crystal, symmetry, method, net spin moment [Bohr magnetons per atom]
Pb₃ZnTiGe₄O₁₄, No. 5, PBEsol, 0.00
intermetallic YHfRh₂, No. 63, r²SCAN+rVV10, 0.00
Sc2Ru, I4/mmm, PBE, 0.00
LaZrAs, P4/nmm, PBE, 0.14